Task: estimate the LAK on r2SCAN geometries result for a Ga atom (bonded to 4 O; 2.61 Å from the defect) at interstitial H (charge -1; as a hydroxyl; nearest metals Zn at 2.3 Å, Zn at 2.4 Å, Ga at 2.5 Å, Ga at 2.6 Å and Zn at 2.7 Å) in non-crystalline In–Ga–Zn oxide with [In]:[Ga]:[Zn] = 2:3:1 (remark: such values missed their lab check; a learned potential made the glass; metals trap two of the electrons, and in HSE06 such forms are almost never as stable as charge +1; the sign means little, as η is near 1).
Answer: gallium-71 quadrupolar coupling C_Q 5.8 MHz

Task: estimate the HSE06 on r2SCAN geometries result for a Ga atom (bonded to 5 O; 2.32 Å from the defect) at an O vacancy with two H 3.5 and 4.1 Å away (charge 0; as two H on metals; the missing O was bonded to 1 In and 2 Ga; the metals nearest to the vacant site are Ga at 2.0 Å, In at 2.0 Å, Ga at 2.3 Å, In at 3.0 Å and In at 3.5 Å) in In-Ga-O in the amorphous phase (In:Ga at. ratio 1:2) (remark: such values missed their lab check; a learned potential made the glass).
Answer: gallium-71 quadrupolar coupling C_Q -21.1 MHz

Q: What does r2SCAN give for a Ga atom (bonded to 4 O; 3.81 Å from the defect) at interstitial H (charge +1; as a hydroxyl; nearest metals Ga at 2.3 Å, Ga at 2.4 Å, Ga at 2.6 Å, Zn at 2.6 Å and Zn at 3.0 Å) in Ga-Zn-O in the amorphous phase (Ga:Zn at. ratio 2:1) (remark: such values missed their lab check; a learned potential made the glass)?
A: The gallium-71 quadrupolar coupling C_Q is 19.3 MHz and the quadrupolar asymmetry parameter η<sub>Q</sub> is 0.39.

Q: What does LAK on r2SCAN geometries give for a Ga atom (bonded to 4 O; 3.12 Å from the defect) at interstitial H (charge -1; as a hydroxyl; nearest metals Ga at 2.6 Å, In at 2.6 Å, In at 2.6 Å, Ga at 3.1 Å and In at 3.2 Å) in In-Ga-O in the amorphous phase (In:Ga at. ratio 1:1) (remark: such values missed their lab check; a learned potential made the glass; it may ionize in a larger cell; metals trap two of the electrons, and in HSE06 such forms are almost never as stable as charge +1; includes a lasting rearrangement of the glass)?
A: The gallium-71 quadrupolar coupling C_Q is 18.5 MHz.

Q: What does HSE06 on r2SCAN geometries give for a Ga atom (bonded to 4 O; 3.14 Å from the defect) at an O vacancy with one H 2.2 Å away (charge -1; as H on metal; the missing O was bonded to 2 In and 1 Ga; the metals nearest to the vacant site are In at 1.4 Å, In at 1.9 Å, Ga at 2.9 Å, Zn at 3.0 Å and Ga at 3.1 Å) in amorphous InGaZnO4 of low density (5.53 g/cm³) (remark: such values missed their lab check; a learned potential made the glass; it may ionize in a larger cell; metals trap two of the electrons, and in HSE06 such forms are almost never as stable as charge +1)?
A: The gallium-71 quadrupolar coupling C_Q is -19.9 MHz.

Task: estimate the LAK on r2SCAN geometries result for a Ga atom (bonded to 4 O; to 5 O without the defect; 2.13 Å from the defect) at an O vacancy (charge 0; the missing O was bonded to 3 Ga; nearest metals Ga at 1.7 Å, Ga at 1.7 Å, Ga at 2.1 Å, Ga at 3.1 Å and Ga at 3.2 Å) in Ga<sub>2</sub>O<sub>3</sub> with an amorphous structure (remark: such values missed their lab check; a learned potential made the glass).
Answer: gallium-71 quadrupolar coupling C_Q -19.5 MHz

Task: estimate the HSE06 on r2SCAN geometries result for a Ga atom (bonded to 4 O; 3.84 Å from the defect) at an O vacancy (charge +2; the missing O was bonded to 2 Ga and 1 Zn; nearest metals Zn at 2.5 Å, Ga at 2.9 Å, Ga at 2.9 Å, Zn at 2.9 Å and Ga at 3.1 Å) in Ga-Zn-O in the amorphous phase (Ga:Zn at. ratio 1:1) (remark: such values missed their lab check; a learned potential made the glass; includes a lasting rearrangement of the glass).
Answer: gallium-71 quadrupolar coupling C_Q -19.0 MHz

Q: What does LAK on r2SCAN geometries give for a Ga atom (bonded to 4 O; 3.99 Å from the defect) at an O vacancy holding one H (charge +1; as H on metal; the missing O was bonded to 1 In and 2 Ga; nearest metals Ga at 1.8 Å, Ga at 1.9 Å, In at 2.4 Å, Ga at 3.2 Å and Ga at 3.5 Å) in non-crystalline In–Ga–Zn oxide with [In]:[Ga]:[Zn] = 1:4:1 (remark: such values missed their lab check; a learned potential made the glass)?
A: The gallium-71 quadrupolar coupling C_Q is 14.9 MHz.

Q: What does r2SCAN give for a Ga atom (bonded to 4 O; 2.67 Å from the defect) at an O vacancy holding one H (charge -1; as H on metal; the missing O was bonded to 1 In and 2 Ga; nearest metals Ga at 1.6 Å, Ga at 2.0 Å, In at 2.2 Å, Ga at 3.3 Å and Ga at 3.3 Å) in In-Ga-O in the amorphous phase (In:Ga at. ratio 1:5) (remark: such values missed their lab check; a learned potential made the glass; metals trap two of the electrons, and in HSE06 such forms are almost never as stable as charge +1)?
A: The gallium-71 quadrupolar coupling C_Q is -13.4 MHz and the quadrupolar asymmetry parameter η<sub>Q</sub> is 0.88.

Q: What does LAK on r2SCAN geometries give for a Ga atom (bonded to 4 O; 3.35 Å from the defect) at interstitial H (charge -1; as H on metal; nearest metals In at 1.8 Å, In at 1.9 Å, In at 3.1 Å, In at 3.3 Å and Ga at 3.4 Å) in amorphous In-Ga-Zn oxide (In:Ga:Zn = 3:1:1) (remark: such values missed their lab check; a learned potential made the glass; usually not the lowest form at this charge)?
A: The gallium-71 quadrupolar coupling C_Q is 12.8 MHz.

Task: estimate the LAK on r2SCAN geometries result for a Ga atom (bonded to 4 O at 1.80 to 1.92 Å) in non-crystalline In–Ga–Zn oxide with [In]:[Ga]:[Zn] = 1:2:1 (quenched sample no. 7, free of defects) (remark: such values missed their lab check; a learned potential made the glass; the sign means little, as η is near 1).
Answer: gallium-71 quadrupolar coupling C_Q -18.4 MHz

Task: estimate the r2SCAN result for a Ga atom (bonded to 4 O; 2.46 Å from the defect) at interstitial H (charge -1; as a hydroxyl; nearest metals Ga at 2.5 Å, Ga at 2.8 Å, Ga at 2.8 Å, Ga at 2.8 Å and Zn at 3.2 Å) in Ga-Zn-O in the amorphous phase (Ga:Zn at. ratio 5:1) (remark: such values missed their lab check; a learned potential made the glass; metals trap two of the electrons).
Answer: gallium-71 quadrupolar coupling C_Q -22.3 MHz and quadrupolar asymmetry parameter η<sub>Q</sub> 0.72